Relaxed structures from a DFT study of a Si vacancy near the interface of HfO2 on Si(001)

They can include metastable forms and reference structures, such as a clean host or a free molecule. Learned potentials proposed many of the starting structures, and made any amorphous part.

A periodic cell (H8Hf78O180Si207, charge -2), relaxed in HSE06:
473
Lattice="10.8885 10.8885 0 -10.8885 10.8885 0 -0.3885 -0.5417 31.6355" pbc="T T T"
Si -9.584 10.422 0.007
O -4.302 9.638 0.086
O 1.372 9.39 0.204
O 1.216 15.148 0.32
O 1.213 4.12 0.352
Si -3.203 8.416 0.442
Si 0.193 10.511 0.425
Si 5.379 10.68 0.503
Si 2.476 3.087 0.576
Si -5.356 10.823 0.604
Si 2.396 14.04 0.597
Si -0.01 5.154 0.67
Si 7.203 9.015 0.679
Si 0.005 16.206 0.684
Si 2.411 8.251 0.754
Si 7.395 14.072 0.789
Si -3.384 14.153 0.835
Si 5.831 15.896 0.754
Si -4.962 15.979 0.757
Si 2.286 19.299 0.75
O 8.245 9.88 1.636
Si -1.511 9.505 1.741
Si -9.524 12.156 1.68
Si 1.221 12.267 1.706
Si -1.585 3.989 1.933
Si 4.055 4.163 1.927
Si -4.165 6.815 1.924
Si 6.719 6.978 1.924
Si -6.917 9.562 1.895
Si 6.409 12.28 1.908
Si 1.141 6.744 1.98
Si 3.91 9.547 1.963
Si -4.234 12.317 2.011
Si -1.546 15.041 1.981
Si 3.949 15.09 1.968
Si 1.042 17.834 2.04
Si 7.869 10.778 3
Si -0.151 2.51 3.09
Si -5.584 8.16 3.244
Si -0.237 8.156 3.234
Si -2.787 10.902 3.2
Si 2.515 10.951 3.218
Si -0.149 13.573 3.185
Si -0.358 19.304 3.207
Si 2.588 5.421 3.275
Si -2.824 5.456 3.305
Si 5.219 8.116 3.312
Si -8.255 10.929 3.262
Si 5.154 13.626 3.328
Si -2.789 16.519 3.333
Si 2.542 16.459 3.255
Si -5.619 13.636 3.355
Si 9.361 12.038 4.419
Si 1.188 3.959 4.495
Si -4.186 9.534 4.548
Si 1.22 14.977 4.545
Si 1.226 20.377 4.549
Si -6.95 6.833 4.638
Si 1.154 9.544 4.556
Si 6.643 9.493 4.568
Si -1.476 12.246 4.6
Si 6.643 14.948 4.594
Si -4.205 15.059 4.596
Si -1.495 6.795 4.665
Si 3.866 6.785 4.672
Si 3.854 12.238 4.665
Si -6.953 12.254 4.676
Si -1.394 17.81 4.674
Si 8.035 13.492 5.829
Si -0.115 5.366 5.908
Si 10.737 10.824 5.905
Si -5.55 10.87 5.949
Si 5.284 10.859 5.931
Si -2.861 13.632 5.927
Si 2.533 2.705 5.972
Si -5.6 5.427 5.959
Si 5.278 5.443 5.991
Si -8.307 8.196 5.967
Si -2.883 8.171 5.96
Si 2.502 8.177 5.953
Si 8.006 8.172 5.969
Si -0.167 10.876 5.972
Si 2.52 13.628 5.978
Si -0.124 16.324 5.952
Si -1.516 4.002 7.219
Si 1.16 1.33 7.281
Si 3.907 4.067 7.326
Si -4.241 6.801 7.298
Si 1.192 6.759 7.307
Si 6.645 6.819 7.314
Si -6.926 9.519 7.304
Si -1.528 9.514 7.33
Si 3.912 9.507 7.286
Si 9.367 9.52 7.317
Si 1.182 12.246 7.319
Si 6.656 12.218 7.277
Si -4.215 12.251 7.3
Si -1.491 14.965 7.292
Si 3.919 14.963 7.326
Si 1.235 17.681 7.315
Si -0.17 2.699 8.642
Si -2.859 5.401 8.582
Si -8.328 10.873 8.615
Si 2.562 10.875 8.632
Si -2.867 16.327 8.626
Si 2.562 5.429 8.695
Si -5.601 8.146 8.668
Si -0.177 8.123 8.665
Si 5.261 8.15 8.66
Si -2.884 10.878 8.689
Si 8.002 10.87 8.676
Si -5.606 13.582 8.665
Si -0.171 13.601 8.673
Si 5.294 13.579 8.65
Si 2.572 16.324 8.7
Si -0.165 19.027 8.661
Si -1.521 1.359 10.013
Si 1.181 4.047 10.028
Si -4.219 4.084 9.965
Si -1.534 6.739 10.005
Si -6.938 6.788 10.045
Si 3.937 6.787 10.042
Si -9.666 9.509 9.981
Si -4.266 9.502 10.033
Si 1.216 9.501 9.982
Si 6.611 9.504 10.022
Si -6.998 12.215 10.003
Si -1.515 12.245 10.028
Si 3.905 12.216 10.004
Si 1.195 14.943 10.04
Si -4.224 14.977 9.975
Si -1.523 17.655 10.02
Si -0.126 -0.006 11.33
Si -2.866 2.756 11.341
Si -0.126 10.875 11.339
Si -2.872 13.642 11.346
Si 2.544 2.677 11.387
Si -5.572 5.398 11.373
Si -0.164 5.41 11.4
Si 5.308 5.399 11.375
Si -2.93 8.081 11.353
Si 7.952 8.094 11.354
Si -8.322 8.158 11.363
Si 2.562 8.157 11.366
Si -5.66 10.856 11.378
Si 5.234 10.859 11.382
Si 2.553 13.565 11.388
Si -0.162 16.304 11.402
Si -1.525 9.483 12.58
Si 9.361 9.495 12.577
Si -4.306 12.316 12.619
Si 6.587 12.322 12.618
Si 3.939 4.029 12.711
Si 1.244 6.77 12.716
Si 3.945 14.919 12.711
Si 1.246 17.661 12.714
Si 1.196 1.323 12.783
Si -1.522 4.062 12.787
Si -4.257 6.729 12.797
Si 6.63 6.732 12.794
Si -7.004 9.488 12.783
Si 3.883 9.49 12.782
Si 1.201 12.21 12.782
Si -1.522 14.95 12.784
Si -2.902 10.924 13.793
Si 7.99 10.933 13.794
Si -0.197 19.033 13.945
Si -0.193 8.146 13.952
Si 2.646 5.407 14.08
Si -5.668 8.082 14.129
Si 5.22 8.083 14.126
Si -5.62 13.58 14.121
Si 5.273 13.584 14.12
Si 2.645 16.296 14.077
Si -0.127 2.723 14.156
Si -2.889 5.371 14.197
Si -8.348 10.856 14.185
Si 2.542 10.858 14.186
Si -0.128 13.61 14.152
Si -2.891 16.259 14.193
Si -4.213 9.591 15.138
Si 6.675 9.595 15.131
Si -1.647 1.317 15.285
Si -1.646 12.201 15.28
Si -1.42 6.769 15.396
Si -9.771 9.413 15.415
Si 1.118 9.421 15.422
Si -1.423 17.655 15.394
Si 1.307 4.091 15.496
Si -6.926 12.188 15.547
Si 3.961 12.195 15.542
Si 1.302 14.982 15.493
Si -4.296 4.025 15.586
Si -6.969 6.715 15.612
Si 3.924 6.715 15.613
Si -4.296 14.912 15.584
Si -2.781 8.343 16.42
Si 8.099 8.34 16.413
Si 10.316 10.586 16.541
Si 1.986 7.611 16.631
Si -0.574 10.594 16.554
Si 1.982 18.495 16.636
Si 0.334 5.863 16.696
Si -5.338 10.87 16.738
Si 5.546 10.874 16.726
Si 0.325 16.746 16.706
Si -3.209 13.176 16.753
Si 7.676 13.177 16.757
Si 2.907 2.958 16.868
Si 2.899 13.85 16.865
Si 5.137 5.195 17.088
Si 5.131 16.084 17.084
O -1.723 9.486 17.189
O 9.165 9.479 17.181
O -3.916 7.641 17.304
O 6.966 7.648 17.306
O -4.252 11.996 17.296
O 6.629 11.997 17.292
O 4.027 4.008 17.541
O 4.017 14.902 17.538
O 4.995 9.897 17.937
H -2.513 13.714 17.947
O -0.304 0.397 18.006
H -2.518 2.826 17.95
H 2.184 8.033 18.034
O -5.884 9.896 17.956
O -0.319 11.305 18.016
H 2.192 18.922 18.036
O -0.028 5.413 18.201
O 2.316 13.204 18.243
O -0.043 16.292 18.209
O 2.336 2.311 18.253
O 5.721 5.746 18.515
O -5.174 5.753 18.509
Hf -4.915 7.99 19.012
Hf 5.971 7.981 19.02
Hf -1.683 10.234 19.308
Hf 9.218 10.211 19.292
Hf 0.987 1.389 19.436
O 7.719 8.947 19.391
O -3.179 8.966 19.379
Hf 0.987 12.284 19.446
O -9.209 10.295 19.532
O 1.673 10.302 19.517
O -6.974 7.899 19.581
O 3.907 7.89 19.554
O -0.33 2.828 19.75
Hf -7.2 10.005 19.716
Hf 3.675 9.999 19.683
O -2.32 6.134 19.831
O -0.328 13.718 19.783
O -2.331 17.008 19.843
Hf -0.786 4.85 19.943
O -2.825 11.788 19.901
O 8.065 11.76 19.859
O -6.561 11.955 19.929
O 4.317 11.954 19.912
O 5.96 13.901 20.02
Hf -0.79 15.73 19.962
O -4.925 13.89 20.067
Hf -6.965 14.052 20.213
Hf 3.934 14.065 20.221
O -0.785 8.748 20.286
O -0.784 19.622 20.302
Hf -4.064 4.955 20.439
O 2.474 4.561 20.468
O 2.483 15.457 20.491
Hf -4.066 15.824 20.467
O -2.395 3.765 20.621
O -5.39 9.747 20.634
O 5.492 9.728 20.59
O -0.416 0.37 20.744
O -4.376 7.116 20.717
O 6.509 7.106 20.733
Hf 6.226 11.79 20.747
O -2.39 14.649 20.681
O -0.403 11.264 20.761
Hf -4.657 11.797 20.799
O 2.069 1.976 21.04
O 2.091 12.874 21.045
O 4.802 5.05 21.052
Hf 3.33 6.617 21.119
O 4.814 15.948 21.055
Hf -2.516 7.85 21.159
Hf 3.355 17.521 21.155
Hf -2.52 18.727 21.162
Hf -1.692 2 21.342
Hf -1.68 12.878 21.403
O 0.334 5.276 21.517
Hf -10.032 9.577 21.456
Hf 0.856 9.575 21.458
O 0.333 16.171 21.529
O 1.52 7.64 21.552
O -7.94 10.058 21.626
O 2.95 10.068 21.604
O 1.523 18.531 21.584
O -3.214 9.856 21.848
O 7.628 9.86 21.866
O -3.578 12.792 22.237
O 7.301 12.818 22.152
O -6.887 13.769 22.232
O 4.061 13.763 22.237
Hf 1.641 3.808 22.265
O -6.459 7.682 22.348
O 4.414 7.674 22.302
Hf 1.652 14.709 22.277
O -1.75 6.359 22.403
O -1.764 17.237 22.409
O -0.251 2.827 22.52
O -3.983 4.953 22.482
O -4.017 15.782 22.517
O 5.236 11.349 22.615
O -0.217 13.716 22.553
Hf 5.695 9.111 22.732
O -5.683 11.349 22.668
Hf 3.187 11.75 22.725
O -0.666 8.731 22.828
Hf -5.171 9.128 22.778
Hf -7.74 11.733 22.766
O 3.015 5.447 22.912
O 3.046 16.321 22.934
O -0.692 19.63 22.858
Hf 0.156 6.766 22.981
Hf 0.151 17.656 22.998
O -3.462 7.959 23.233
O 7.407 7.953 23.235
O -9.805 10.698 23.184
O 1.104 10.661 23.228
Hf -5.923 15.41 23.223
Hf 5.032 15.418 23.231
O -1.592 11.638 23.358
O 9.201 11.652 23.367
O 2.006 2.274 23.662
Hf 8.612 9.748 23.705
Hf -2.233 9.763 23.696
O 2.049 13.157 23.659
O 0.852 5.042 24.042
Hf -3.05 6.022 24.012
O 0.863 15.931 24.043
Hf -3.065 16.875 24.006
Hf 0.177 1.486 24.057
Hf -4.157 12.341 24.14
Hf 0.234 12.367 24.082
Hf 6.78 12.384 24.068
O 1.631 7.738 24.33
O -4.127 10.338 24.337
O 6.669 10.363 24.396
O -5.087 14.056 24.429
O 6.039 14.156 24.388
O 1.625 18.608 24.352
O -5.153 6.013 24.503
O 5.707 5.981 24.502
O 3.304 10.634 24.473
O -7.639 10.676 24.546
O 4.961 8.592 24.732
O -0.956 6.652 24.825
O -5.907 8.643 24.789
O -0.98 17.517 24.826
Hf 2.593 5.995 24.936
Hf 2.621 16.87 24.938
O 3.628 4.264 25.077
O 3.683 15.117 25.093
O -2.344 4.428 25.203
O -2.353 15.283 25.2
Hf -9.272 9.561 25.303
Hf 1.677 9.569 25.278
O 0.234 2.848 25.525
O 0.269 13.738 25.545
O 5.117 12.246 25.565
O -1.99 9.598 25.689
O 8.841 9.598 25.69
O -10.293 11.249 25.728
O -5.717 12.14 25.735
O -2.892 12.402 25.739
O 7.99 12.409 25.74
Hf -0.383 4.786 25.76
O 0.744 11.279 25.78
Hf -0.381 15.671 25.762
O -3.271 17.908 25.808
O -3.229 7.04 25.851
Hf 4.781 10.292 25.871
Hf -6.242 10.235 26.04
Hf -5.199 7.271 26.108
Hf 5.649 7.255 26.072
Hf -6.483 13.884 26.36
Hf 4.37 13.879 26.441
O 1.398 5.657 26.527
O -7.216 6.806 26.475
O 3.65 6.824 26.484
O 1.403 16.534 26.518
Hf -1.456 7.767 26.567
Hf -1.53 18.621 26.551
O 0.389 8.684 26.745
O 0.274 19.556 26.713
Hf -3.116 3.316 26.84
O -7.932 9.441 26.794
O 3.084 9.491 26.776
O -4.978 4.207 26.907
Hf -3.068 14.163 26.883
O -4.925 15.062 26.868
O 6.241 9.224 26.97
O -4.675 9.196 27.054
Hf 7.979 10.805 27.247
Hf 0.465 1.779 27.342
O 2.512 2.666 27.306
O -1.136 3.372 27.342
Hf -2.854 10.744 27.306
Hf 0.505 12.702 27.37
O 2.509 13.589 27.364
O -1.087 14.268 27.355
O -0.988 5.975 27.5
O -1.008 16.856 27.499
O -1.14 0.479 27.913
O 4.493 11.236 27.932
O -1.031 11.366 27.859
O -3.717 12.579 28.023
O 7.04 12.623 27.967
Hf 2.31 6.642 28.105
O 6.192 6.709 28.104
O -4.803 6.758 28.14
O -6.482 11.132 28.088
Hf 2.317 17.526 28.083
O 8.798 8.832 28.203
O -1.938 8.898 28.203
O -9.554 11.046 28.355
O 1.473 11.091 28.541
Hf -0.112 20.545 28.628
O -3.074 4.337 28.721
O 3.676 5.291 28.685
Hf -0.033 9.72 28.702
O -6.144 13.837 28.713
O -3.061 15.208 28.743
O 3.669 16.174 28.704
Hf 3.186 9.911 28.826
O 4.72 13.845 28.791
Hf -5.054 4.903 28.902
Hf -5.052 15.748 28.869
O 1.616 19.26 28.922
Hf -0.803 4.597 29.01
O 1.71 8.443 29.003
Hf 6.502 8.504 29.046
Hf -0.782 15.498 29.039
O 0.53 2.948 29.058
Hf 2.507 3.597 29.122
Hf -7.885 9.924 29.062
O -3.902 10.437 29.14
O 6.947 10.499 29.127
O 0.531 13.836 29.108
O 1.196 5.339 29.158
Hf -4.528 8.503 29.217
O 4.529 8.506 29.214
Hf 2.504 14.503 29.194
O 1.197 16.222 29.155
Hf -5.228 12.038 29.274
Hf 5.635 12.054 29.294
O -6.466 8.55 29.394
O -3.401 7.403 30.54
O -0.628 10.235 30.53
O -0.317 20.658 30.589
O 4.485 10.803 30.653
O -8.09 13.403 30.746
O -5.501 4.869 30.821
O 7.282 8.077 30.821
O -8.622 10.349 30.847
O 2.765 13.351 30.799
O -5.41 15.78 30.804
O -1.085 5.053 30.914
O -6.028 11.154 30.889
H 7.187 13.176 30.937
O -1.097 16.043 30.912
H -3.561 13.24 31.005
H 2.697 7.05 31.235
H 2.531 18.092 31.21
